First-principles data

crystal & system & functional & remark & result \\
\hline
substitutional P atom in the top layer of Ru(10-10) & - & rev-vdW-DF2 & this method missed its lab check on pure metals & P-on-Ru defect formation energy E_f (chemical potentials: gas-phase PH3 − 3/2 H2 for P, elemental solid for Ru) -2.31 eV; E_seg (vs. equivalent site 4.6 Å deep, negative when this site is preferred) -2.61 eV \\
one aluminum atom incorporated on the titanium sublattice of C54-type TiSi2 at 4.7 Å below the silicon-terminated (111) face & lattice constants ordered a < b < c & r2SCAN+rVV10 on rescaled rev-vdW-DF2 geometries & the same calculation in rev-vdW-DF2 missed its lab check on pure metals; the clean surface is partly reconstructed & substitution energy E_sub (Al on the Ti site, elemental solid reference states) 3.13 eV \\
substitutional C atom in the top layer of Mo(110) & carbon relaxes away from the ideal site & r2SCAN+rVV10 on rescaled rev-vdW-DF2 geometries & the same calculation in rev-vdW-DF2 missed its lab check on pure metals & substitutional incorporation energy (C supplied by gaseous CH4 minus 2 H2, displaced Mo going to crystalline Mo) 2.48 eV; E_seg (vs. equivalent site 4.4 Å deep, negative when this site is preferred) -1.64 eV \\
Si-terminated CoSi2(111) surface with one Si atom at 4.5 Å depth replaced by H & H sits at the side of the vacancy, whose formation is included & BEEF-vdW on rescaled rev-vdW-DF2 geometries & the same calculation in rev-vdW-DF2 missed its lab check on pure metals; the thin clean slab is slightly more stable with its upper planes slid & substitution energy (H taken from gaseous ½ H2, Si returned to solid Si) 2.12 eV; E_seg (vs. equivalent site 6.1 Å deep, negative when this site is preferred) -0.05 eV \\
O substituting for one Ru atom at a depth of 1.3 Å in Al-terminated RuAl(100) & oxygen relaxes away from the ideal site & RPBE on rescaled rev-vdW-DF2 geometries & the same calculation in rev-vdW-DF2 missed its lab check on pure metals & O-for-Ru substitutional energy with μ(O) = E(H2O, gas) − E(H2, gas) and μ(Ru) = E(solid Ru) per atom 0.07 eV; E_seg (vs. equivalent site 4.3 Å deep, negative when this site is preferred) -2.53 eV \\
substitutional Al atom in the top layer of Pt(111) & - & r2SCAN+rVV10 on rescaled rev-vdW-DF2 geometries & the same calculation in rev-vdW-DF2 missed its lab check on pure metals & substitution energy E_sub (Al on the Pt site, elemental solid reference states) -2.66 eV; E_seg (vs. equivalent site 4.6 Å deep, negative when this site is preferred) 0.40 eV \\
O in place of one Ta atom 3.7 Å below the N-terminated ε-TaN(10-11) surface & O relaxes off the site & RPBE on rescaled rev-vdW-DF2 geometries & the same calculation in rev-vdW-DF2 missed its lab check on pure metals; metastable, as a structure with a displaced host atom lies over 1 eV lower & O-for-Ta substitutional energy with μ(O) = E(H2O, gas) − E(H2, gas) and μ(Ta) = E(solid Ta) per atom 3.62 eV \\
W in place of one Ni atom 2.1 Å below the Al/Ni-terminated NiAl(110) surface & - & RPBE on rescaled rev-vdW-DF2 geometries & the same calculation in rev-vdW-DF2 missed its lab check on pure metals & formation energy of substitutional W on the Ni site, referenced to solid W and ferromagnetic solid Ni 2.57 eV; E_seg (vs. equivalent site 4.2 Å deep, negative when this site is preferred) 0.24 eV \\